Simulation summary

Crystal  Space group  System  Theory  Remark  Result
ZrCr4N5  I4/mmm  -  DFT (PBE)  -  density of states N(E) averaged over approximately EF ± 0.2 eV 0.662 states/eV per atom; spin polarization around the Fermi energy 60.27 %; maximum spin magnetic moment on a single atom 2.772 μ_B
L12 Pd3Au  -  -2% biaxial strain in the (110) plane  r2SCAN meta-GGA  -  density of states N(E) averaged over approximately EF ± 0.2 eV 1.155 states/eV per atom; total energy per atom referenced to zero strain 9.418 meV per atom; mean in-plane normal stress in the tension-positive convention -4.639 GPa
Ag2BaSnS4  #12  on the lattice of Ag2PbSnS4  DFT (PBEsol)  doubtful  density of states N(E) averaged over approximately EF ± 0.2 eV 0.321 states/eV per atom
Ti2Ru4PtAl3  R3m  -1.5% uniaxial strain along [0001]  DFT (PBEsol)  -  density of states N(E) averaged over approximately EF ± 0.2 eV 0.338 states/eV per atom
ZnZrH6  #166  at 10 GPa  revPBE  doubtful  density of states N(E) averaged over approximately EF ± 0.2 eV 0.045 states/eV per atom
HfN  #194  on the lattice of NbN  r²SCAN+rVV10  -  density of states N(E) averaged over approximately EF ± 0.2 eV 0.279 states/eV per atom; Fermi-surface average of vF 5.626 10⁵ m/s
TiCoCu2  #47  +1.5% uniaxial strain along [100], other dimensions held  DFT (PBE)  -  density of states N(E) averaged over approximately EF ± 0.2 eV 0.649 states/eV per atom; Fermi-surface average of vF 3.058 10⁵ m/s; spin polarization around the Fermi energy -19.96 %; maximum spin magnetic moment on a single atom 0.611 μ_B; total energy per atom referenced to zero strain 1.862 meV per atom; applied uniaxial stress (σ > 0 for tension) 3.182 GPa
MnTaC2  #38  on the lattice of MnVC2  PW91  -  density of states N(E) averaged over approximately EF ± 0.2 eV 0.478 states/eV per atom; Fermi-surface average of vF 3.929 10⁵ m/s; spin polarization around the Fermi energy -25.52 %; maximum spin magnetic moment on a single atom 0.529 μ_B
TaPb2CGe2  #156  -  DFT (PBE)  -  density of states N(E) averaged over approximately EF ± 0.2 eV 0.522 states/eV per atom
TiCu  P63/mmc  -  DFT (PBEsol)  -  density of states N(E) averaged over approximately EF ± 0.2 eV 1.107 states/eV per atom; Fermi-surface average of vF 2.878 10⁵ m/s
Au3Ag  #221  on the lattice of Au3Zn  r2SCAN meta-GGA  doubtful  density of states N(E) averaged over approximately EF ± 0.2 eV 0.248 states/eV per atom; Fermi-surface average of vF 10.80 10⁵ m/s
ZnCd  #227  -  PBE+SOC  -  density of states N(E) averaged over approximately EF ± 0.2 eV 0.364 states/eV per atom; Fermi-surface average of vF 15.34 10⁵ m/s
Sn3C5  #215  -  DFT (PBEsol)  doubtful  density of states N(E) averaged over approximately EF ± 0.2 eV 0.133 states/eV per atom
Ti4ZnGeC2  #187  +1% biaxial strain in the (10-10) plane  DFT (PBEsol)  -  density of states N(E) averaged over approximately EF ± 0.2 eV 0.509 states/eV per atom
TiAl2  #139  -  DFT (PBE)  -  density of states N(E) averaged over approximately EF ± 0.2 eV 0.531 states/eV per atom; Fermi-surface average of vF 4.511 10⁵ m/s; modulus of rigidity (Hill average) 33.66 GPa; Young's modulus (Voigt–Reuss–Hill average) 90.85 GPa; isotropic Poisson ratio (VRH) 0.349; longitudinal sound speed in the polycrystalline material 6.478 km s⁻¹
NbSi4C3Ge2  #156  -  DFT (PBEsol)  -  density of states N(E) averaged over approximately EF ± 0.2 eV 0.389 states/eV per atom